Calculated properties

Formula	Symmetry	Method	Result
Sr2H3Cl	P-3m1, No. 164	r²SCAN shifted to the HSE06 gap	threshold energy for direct absorption of 1 per micrometer 3.62 eV; calculated E_onset − Eg 0.64 eV; threshold energy for direct absorption of 10 per micrometer 3.97 eV; α_direct at λ = 589 nm 0.00 per μm; ideal PCE at 0.5 μm absorber thickness (direct transitions only) 2.0 %
ScCoGa5	P4/mmm, No. 123	r2SCAN	scandium 3d occupation number per atom 2.1; Sc 3d-band center vs. EF (occupied states) -2.45 eV; cobalt 3d occupation number per atom 8.0; Co 3d-band center vs. EF (occupied states) -1.90 eV; gallium 4s occupation number per atom 1.1; Ga 4s-band center vs. EF (occupied states) -6.82 eV
Y3CS2	Immm, No. 71	r2SCAN	unscreened intraband plasma energy 4.29 eV; lowest unscreened intraband plasma energy over electric-field directions 4.02 eV; lowest volume plasmon energy Ep 1.50 eV; spectral width of the transmission window above the plasmon 0.08 eV; solar-weighted absorptance of an optically thick sample 58 %; T_lum (film thickness 10 nm) 61 %
WMnCo2	Fm-3m, No. 225	r2SCAN	calculated bandgap energy 0.00 eV
V2CoIrSi2	Pm, No. 6	r²SCAN shifted to the HSE06 gap	long-wavelength refractive index 4.56; optical dielectric constant 20.8; index of refraction at 589 nm 7.10; zero-frequency electronic birefringence Δn(0) 0.053; Δn at 589 nm 0.169; threshold energy for direct absorption of 1 per micrometer 1.64 eV
BaCu4VO(PO4)4	P4212, No. 90	r²SCAN+U	B0 77 GPa
Sr3InBi3	Pnma, No. 62	r²SCAN+rVV10	C11 57.0 GPa; C12 24.6 GPa; C13 19.8 GPa; C22 66.6 GPa; C23 18.1 GPa; C33 49.6 GPa
Fe2RuGa	P4/mmm	r2SCAN	imaginary dielectric function ε2 (interband only) at 0.5 eV 57; imaginary dielectric function ε2 (interband only) at 0.75 eV 43; imaginary dielectric function ε2 (interband only) at 1 eV 37; imaginary dielectric function ε2 (interband only) at 1.25 eV 34; imaginary dielectric function ε2 (interband only) at 1.5 eV 32; imaginary dielectric function ε2 (interband only) at 2 eV 26
C36H26Cl2N2O8	P-1, No. 2	r²SCAN+rVV10	hull distance 240 meV/atom; cohesion energy 5.27 eV/atom; ρ 1.57 g cm⁻³
Ba13Y6F43	R3, No. 146	r2SCAN	average QTAIM atomic volume of Ba 23.9 Å³; average QTAIM atomic volume of Y 11.9 Å³; average QTAIM atomic volume of F 14.7 Å³
KSrBe2(BO3)2F	P63/m	r2SCAN	band gap pressure coefficient 44.6 meV/GPa; calculated change in band gap per unit volumetric strain -4.42 eV; calculated volume deformation potential of the minimum direct band gap -4.14 eV; B 99.0 GPa
CrMoO4F	P4/nmm, No. 129	r²SCAN+U shifted to the HSE06 gap	threshold energy for direct absorption of 1 per micrometer 4.30 eV; calculated E_onset − Eg 0.43 eV; threshold energy for direct absorption of 10 per micrometer 4.46 eV; α_direct at λ = 589 nm 0.00 per μm; ideal PCE at 0.5 μm absorber thickness (direct transitions only) 0.0 %
OsTe2Cl12	P-1, No. 2	r²SCAN+rVV10	avg. Bader charge (Os) 1.54 e; avg. Bader charge (Te) 1.86 e; avg. Bader charge (Cl) -0.44 e
BaNi2Sn2	C2/m, No. 12	r2SCAN	unscreened intraband plasma energy 3.60 eV; lowest unscreened intraband plasma energy over electric-field directions 3.46 eV; lowest volume plasmon energy Ep 11.56 eV; localized surface plasmon resonance quality factor −ε1/ε2 at 633 nm 0.25; solar-weighted absorptance of an optically thick sample 47 %; T_lum (film thickness 10 nm) 41 %
Li5NiF8	Cmmm, No. 65	r²SCAN+U	m*_DOS (electrons) 5.8 m_e; conduction-band effective DOS at 300 K 3.5e+20 per cm³; ΔE from CBM to opposite-spin CBM 1.49 eV; valence-band hole effective mass 25 m_e; hole DOS mass mdh 15 m_e; hole effective density of states (Nv) at 300 K 1.5e+21 per cm³
CdZnGeSe4	I-4	r2SCAN	r2SCAN Eg w/o SOC 1.36 eV